Within DFT (r2SCAN), BaY₂Mg₂C₃ [#139] is found to have a V/N of 20.3 Å³/atom.
Within r²SCAN+rVV10, gallium monoxide [#61] is found to have a V/N of 14.1 Å³/atom.
strontium diazenide [#15] was studied in DFT (r2SCAN), where its V/N equals 15.4 Å³/atom.
Y₂CrZrO₆ [#14] was studied in DFT (r2SCAN), where its V/N equals 12.4 Å³/atom.
Sm2NiGeRu2O12 [P312] was studied in r²SCAN+rVV10, where its V/N equals 12.1 Å³/atom.
LaAgRuO₄ [#2] was studied in DFT (r2SCAN), where its V/N equals 15.0 Å³/atom.
Within DFT (r2SCAN), Hg₂Ni₂O₇ [#227] is found to have a V/N of 10.7 Å³/atom.
Within DFT (r2SCAN), V₂AuGe [#15] is found to have a V/N of 16.0 Å³/atom.
AlC [#147] was studied in r²SCAN+rVV10, where its V/N equals 12.5 Å³/atom.
Cd2BeO3 [Pca21] was studied in DFT (r2SCAN), where its V/N equals 11.1 Å³/atom.
KBaAs [#216] was studied in DFT (r2SCAN), where its V/N equals 39.6 Å³/atom.
ZrTiWS₇ [#6] was studied in r²SCAN+rVV10, where its V/N equals 20.2 Å³/atom.
Fe₆H [#123] was studied in DFT (r2SCAN), where its V/N equals 10.4 Å³/atom.
Within DFT (r2SCAN), ordered Ta₀.₅Nb₀.₅C [#166] is found to have a V/N of 11.2 Å³/atom.
Within r²SCAN+rVV10, MgZrTe₃ [#12] is found to have a V/N of 29.6 Å³/atom.
LiHgBi [#62] was studied in r²SCAN+D4, where its V/N equals 26.4 Å³/atom.
Sr3WP4 [Pnma] was studied in DFT (r2SCAN), where its V/N equals 26.1 Å³/atom.
Within DFT (r2SCAN), MnHf2TaN5 [P-1] is found to have a V/N of 12.6 Å³/atom.
Within r²SCANh, Cs₇In₅Si₆O₂₂ [#6] is found to have a V/N of 16.7 Å³/atom.
CuMnCrO4 [Imma] was studied in r²SCAN+rVV10, where its V/N equals 10.0 Å³/atom.
Er₂Al₃N₅ [#36] was studied in DFT (r2SCAN), where its V/N equals 12.0 Å³/atom.
FeInIrS5 [C2/m] was studied in r²SCAN+rVV10, where its V/N equals 19.4 Å³/atom.
Y2TaO5 [Pnma] was studied in DFT (r2SCAN), where its V/N equals 13.1 Å³/atom.
MgHf₂TaN₅ [#1] (no spin) was studied in DFT (r2SCAN), where its V/N equals 12.3 Å³/atom.